zinc telluride (ZnTe) [F-43m], hydrogen interstitial defect paired with a hydrogen interstitial defect, charge 0, nearly D2d symmetry, atom: the other of the defect's two H, with 1 H as neighbours / DFT (r2SCAN) / highest single-atom vibrational wavenumber with all other atoms frozen: 3014 cm⁻¹ / middle principal Einstein frequency of the atom with the rest of the lattice held fixed: 484 cm⁻¹ / lowest vibrational wavenumber from the single-atom partial Hessian (all other atoms frozen): 359 cm⁻¹